DFT results

Q: What does HSE06 give for Au2HgGeS2Te2 (space group Fmm2)?
A: The calculated band-gap energy is 0.27 eV.

Task: estimate the r2SCANh result for monoclinic B4NP2As (space group Pm, No. 6).
Answer: calculated band-gap energy 0.96 eV

Task: estimate the HSEsol+SOC result for rhombohedral Zn3CuCa2 (space group R-3m, No. 166).
Answer: calculated band-gap energy 0.00 eV

Task: estimate the HSEsol result for tetragonal Cu4Zn5 (space group I4/mmm, No. 139) (at 8 GPa).
Answer: calculated band-gap energy 0.00 eV

Q: What does revTPSS give for rhombohedral NbV3Ta2 (space group R-3m, No. 166)?
A: The calculated band-gap energy is 0.00 eV.

Task: estimate the HSE06 result for trigonal Ga4Sb3As (space group P3m1, No. 156).
Answer: calculated band-gap energy 0.00 eV
Measurements on GaAs0.25Sb0.75 (alloy, F-43m) find a band gap of 0.68 eV (polycrystal, 300 K, optical).

Task: estimate the DD-r2SCANH result for orthorhombic Ga3InP3As (space group Amm2, No. 38).
Answer: calculated band-gap energy 1.85 eV

Q: What does BEEF-vdW give for MgHg3Ir2Cu6 (space group R3m)?
A: The calculated band-gap energy is 0.00 eV.

Task: estimate the HSE06 result for B7AlN8 (space group P3m1).
Answer: calculated band-gap energy 4.54 eV

Q: What does HSE06 give for Ca3AsF3 (space group P21/m)?
A: The calculated band-gap energy is 1.47 eV.

Task: estimate the TASK result for Mg3Zn3S2Se4 (space group Cm).
Answer: calculated band-gap energy 3.68 eV

Task: estimate the HSE06+D3 result for hexagonal ZrS2 (space group P6_3mc, No. 186) (+1.2% uniaxial strain along [0001]).
Answer: calculated band-gap energy 1.96 eV
When unstrained ZrS2 (phase not stated) is measured, the band gap is 1.68 eV (single crystal, 298 K, indirect, E perpendicular to c, optical transmission).